Calculated properties

With r2SCAN molecular dynamics, we obtain for the recoil ejection of P from the surface of bare GaP(110) (kick along the outward normal to the P atom, which has 4 P-Ga bonds to the surface and lies 2.13 Å below the highest atom, 1.25 nm² cell at 0 K, one trajectory after a recoil of 11.29 eV) a magnetic moment within the P's atomic spheres (at 6.54 fs) of 0.00 μB, a magnetic moment within the P's atomic spheres (at 13.72 fs) of 0.00 μB, a magnetic moment within the P's atomic spheres (at 21.58 fs) of 0.00 μB, a magnetic moment within the P's atomic spheres (at 30 fs) of 0.26 μB, a magnetic moment within the P's atomic spheres (at 41.14 fs) of 0.42 μB and a magnetic moment within the P's atomic spheres (at 52.16 fs) of 0.30 μB.
Calculations on wurtzite Al0.75Sc0.25N with Mg on 2.08% of the cation sites and Zr on 2.08% of the cation sites (stress-free, one quasi-random Al34Sc12ZrMgN48 cell, uniform polarization reversal through the layered hexagonal structure) with LDA (remark: the same calculation in r2SCAN+rVV10 missed its lab check; real films switch at far lower fields) yield an intrinsic coercive field from the path's steepest slope (forward) of 11.8 MV/cm and an intrinsic coercive field from the path's steepest slope (backward) of 10.9 MV/cm.